First-principles data

Formula	Space group	Case	Method	Remark	Result
gaseous TaF2(NH2)	-	name: amidodifluorotantalum	ωB97M-V without VV10//ωB97X-D3(BJ)	-	μ 2.75 D
scission of CH3NH2* into CH2NH2* and H* on the (100) face of the δ phase of Ni2Si terminated by Ni (axes b < a < c)	-	-	harmonic transition-state theory on optB88-vdW//rev-vdW-DF2	the same calculation in rev-vdW-DF2 missed its lab check on barriers	lg(k_fwd/s⁻¹) at 200 °C 1.3; lg(k_fwd/s⁻¹) at 300 °C 3.1; lg(k_fwd/s⁻¹) at 400 °C 4.4; log10 k_b (s⁻¹ per site, unit coverages) at 300 °C 8.5; reactive sticking coefficient at 300 °C (log10) -1.4
splitting of the silicon model compound Si(OH)3-SiH3 at the Si-Si bond by HF in water	-	no further explicit waters, etchant at 1 mol/L, direct path with no adduct	r2SCAN-D4/SMD//B3LYP-D4	this method missed its lab check	Gibbs free energy barrier at 25 °C (largest rise from the reactants or any preceding minimum) 140.4 kJ mol⁻¹; base-10 logarithm of the per-bond Eyring rate in s⁻¹ at 25 °C and an etchant concentration of 1 mol L⁻¹ -11.8
alpha-gallium nitride	-	Ti_i, charge +1, spin 3/2, about C3v symmetry, nucleus: N with 4 Ga at 1.92 to 2.05 Å and 1 Ti at 2.18 Å, 2.18 Å from the atom with the most spin, mean of 3 alike	r2SCAN on HSE06 geometries	the ground state is unsure; in a test radical the isotropic part was over 25% off the all-electron value	a_iso(¹⁴N) 6.53 MHz; ¹⁴N dipolar HFCC A_dip (A∥ = A_iso + 2A_dip) -0.88 MHz
zincblende gallium arsenide	F-43m	vacancy-assisted diffusion of substitutional Al on Ga sites, path: the lowest for long-range travel, charge -3	r2SCAN	a rival form or path lies close; this method missed its lab check	lowest eigenvalue of the saddle-point elastic dipole tensor relative to the orientation-averaged ground state (positive for lattice expansion) -3.3 eV; middle principal value of the elastic dipole difference between the transition state and the orientational average of the ground state, positive for expansion -0.3 eV; max. principal value of the migration dipole tensor, transition state minus orientational average of the ground state (> 0 for expansion) 5.2 eV
Al(CH3)3F* dissociation to Al(CH3)3* + F* on the IrAl(110) surface exposing both Al and Ir	-	-	RPBE//rev-vdW-DF2	-	barrier height from the adsorbed reactant to the transition state 1.57 eV
gaseous GaBr3(NCMe)	-	NCMe: acetonitrile	PBE0-D3(BJ)	-	dipole moment 9.29 D; highest occupied molecular orbital eigenvalue, ε_HOMO -7.68 eV; calculated HOMO–LUMO gap 6.45 eV; ZPE 130.5 kJ mol⁻¹; S°_298 459 J/(mol K); harmonic vibrational frequency of the most intense IR band 322 cm⁻¹
a 3-atom Rh cluster on Si(111), with one CH3 on each top Si atom	-	lowest form found, unreacted with the surface	rev-vdW-DF2	the same calculation in r2SCAN+rVV10 missed its lab check; may include a change of the surface itself	energy per metal atom referenced to the bulk phase of the metal 3.28 eV; binding energy per atom relative to free atoms (positive = bound) 2.83 eV